| Crystal | Functional | Remark | Result |
|---|---|---|---|
| amorphous Hf82Al18 oxide | r²SCAN with HSE06's shift | a learned potential made the glass | theoretical Tauc gap 5.50 eV; refractive index at 633 nm 2.043 |
| amorphous Se-Ge-Sn (21 at.% Ge and 12 at.% Sn, balance Se) | r²SCAN with HSE06's shift | a learned potential made the glass; this method failed a lab check: Tauc gap, between like materials | theoretical Tauc gap 1.35 eV |
| amorphous Ta89La11 oxide | r²SCAN with HSE06's shift | a learned potential made the glass | theoretical Tauc gap 4.71 eV; refractive index at 633 nm 2.066 |
| amorphous Se-Sb-Ge (33 at.% Sb and 14 at.% Ge, balance Se) | r²SCAN with HSE06's shift | a learned potential made the glass; this method failed a lab check: Tauc gap, between like materials | theoretical Tauc gap 1.05 eV |
| amorphous zirconium silicon hafnium lanthanum oxide (Si/(Zr+Si+Hf+La) = 0.28, Hf/(Zr+Si+Hf+La) = 0.23, La/(Zr+Si+Hf+La) = 0.08) | r²SCAN with HSE06's shift | a learned potential made the glass | theoretical Tauc gap 5.50 eV; refractive index at 633 nm 1.980 |
| amorphous Si56B44 oxynitride with 42% N | r²SCAN with HSE06's shift | a learned potential made the glass | theoretical Tauc gap 5.00 eV; refractive index at 633 nm 1.689 |
| amorphous Hf91Si9 oxynitride with 18% N | r²SCAN with HSE06's shift | a learned potential made the glass | theoretical Tauc gap 4.06 eV; refractive index at 633 nm 2.178 |
| amorphous Hf50Al39Si11 oxynitride with 13% N | r²SCAN with HSE06's shift | a learned potential made the glass | theoretical Tauc gap 4.65 eV; refractive index at 633 nm 1.983 |
| amorphous Hf73Zr16Ba11 oxide | r²SCAN with HSE06's shift | a learned potential made the glass | theoretical Tauc gap 5.38 eV; refractive index at 633 nm 2.069 |
| amorphous La40Ti32Ta28 oxide | r²SCAN with HSE06's shift | a learned potential made the glass | theoretical Tauc gap 4.49 eV; refractive index at 633 nm 2.126 |
| amorphous GeSe$_3$ | r²SCAN with HSE06's shift | a learned potential made the glass; this method failed a lab check: Tauc gap, between like materials | theoretical Tauc gap 1.70 eV |
| amorphous Se-Ge-As (33 at.% Ge and 12 at.% As, balance Se) | r²SCAN with HSE06's shift | a learned potential made the glass; this method failed a lab check: Tauc gap, between like materials | theoretical Tauc gap 1.25 eV |
| amorphous zirconium lanthanum oxide (Zr$_{0.87}$La$_{0.13}$O$_{1.935}$) | r²SCAN with HSE06's shift | a learned potential made the glass | theoretical Tauc gap 5.12 eV; refractive index at 633 nm 2.170 |
| amorphous SiCaON (26.6 at.% Si, 14.3 at.% Ca, 41.9 at.% O and 17.1 at.% N) | r²SCAN with HSE06's shift | a learned potential made the glass | theoretical Tauc gap 5.47 eV; refractive index at 633 nm 1.735 |
| amorphous zirconium aluminum oxide (Al/(Zr+Al) = 0.29) | r²SCAN with HSE06's shift | a learned potential made the glass | theoretical Tauc gap 5.28 eV; refractive index at 633 nm 2.080 |
| amorphous SiMgON (31 at.% Si, 11.5 at.% Mg, 25.9 at.% O and 31.7 at.% N) | r²SCAN with HSE06's shift | a learned potential made the glass | theoretical Tauc gap 4.93 eV; refractive index at 633 nm 1.822 |
| amorphous Zr-Si-Hf-Ti-O (cation ratio Zr:Si:Hf:Ti = 36:35:23:6) | r²SCAN with HSE06's shift | a learned potential made the glass | theoretical Tauc gap 4.52 eV; refractive index at 633 nm 1.906 |
| amorphous Te-Ge-Sb (36 at.% Ge and 27 at.% Sb, balance Te) | r²SCAN with HSE06's shift | a learned potential made the glass; this method failed a lab check: Tauc gap, between like materials | theoretical Tauc gap 0.347 eV |
| amorphous Al-La-O (cation ratio Al:La = 56:44) | r²SCAN with HSE06's shift | a learned potential made the glass | theoretical Tauc gap 5.71 eV; refractive index at 633 nm 1.859 |
| amorphous Hf-Ti-O (cation ratio Hf:Ti = 55:45) | r²SCAN with HSE06's shift | a learned potential made the glass | theoretical Tauc gap 4.24 eV; refractive index at 633 nm 2.229 |
| amorphous La51Al34Zr15 oxide | r²SCAN with HSE06's shift | a learned potential made the glass | theoretical Tauc gap 5.44 eV; refractive index at 633 nm 1.976 |
| amorphous silicon aluminum oxide (Si$_{0.79}$Al$_{0.21}$O$_{1.895}$) | r²SCAN with HSE06's shift | a learned potential made the glass | theoretical Tauc gap 6.87 eV; refractive index at 633 nm 1.492 |
| amorphous hafnium aluminum zirconium tantalum oxide (Al/(Hf+Al+Zr+Ta) = 0.16, Zr/(Hf+Al+Zr+Ta) = 0.16, Ta/(Hf+Al+Zr+Ta) = 0.08) | r²SCAN with HSE06's shift | a learned potential made the glass | theoretical Tauc gap 5.15 eV; refractive index at 633 nm 2.067 |
| amorphous indium gallium tungsten oxide (Ga/(In+Ga+W) = 0.29, W/(In+Ga+W) = 0.15) | r²SCAN with HSE06's shift | a learned potential made the glass | theoretical Tauc gap 3.35 eV; refractive index at 633 nm 2.036 |
| amorphous Se-S-Ge (20 at.% S and 7 at.% Ge, balance Se) | r²SCAN with HSE06's shift | a learned potential made the glass; this method failed a lab check: Tauc gap, between like materials | theoretical Tauc gap 1.61 eV |
| amorphous Ti42La39W19 oxide | r²SCAN with HSE06's shift | a learned potential made the glass | theoretical Tauc gap 4.19 eV; refractive index at 633 nm 2.172 |
| amorphous SiAlBON (26.3 at.% Si, 8.8 at.% Al, 4.8 at.% B, 34.9 at.% O and 25.3 at.% N) | r²SCAN with HSE06's shift | a learned potential made the glass | theoretical Tauc gap 5.28 eV; refractive index at 633 nm 1.714 |
| amorphous hafnium tungsten oxide (W/(Hf+W) = 0.4) | r²SCAN with HSE06's shift | a learned potential made the glass | theoretical Tauc gap 4.12 eV; refractive index at 633 nm 2.003 |
| amorphous Te-Sb-Ge (34 at.% Sb and 25 at.% Ge, balance Te) | r²SCAN with HSE06's shift | a learned potential made the glass; this method failed a lab check: Tauc gap, between like materials | theoretical Tauc gap 0.339 eV |
| amorphous silicon phosphorus aluminum oxide (P/(Si+P+Al) = 0.3, Al/(Si+P+Al) = 0.1) | r²SCAN with HSE06's shift | a learned potential made the glass | theoretical Tauc gap 7.70 eV; refractive index at 633 nm 1.477 |
| amorphous silicon zinc phosphorus oxide (Zn/(Si+Zn+P) = 0.34, P/(Si+Zn+P) = 0.12) | r²SCAN with HSE06's shift | a learned potential made the glass | theoretical Tauc gap 5.25 eV; refractive index at 633 nm 1.561 |
| amorphous Si80Mg20 oxynitride with 39% N | r²SCAN with HSE06's shift | a learned potential made the glass | theoretical Tauc gap 5.35 eV; refractive index at 633 nm 1.741 |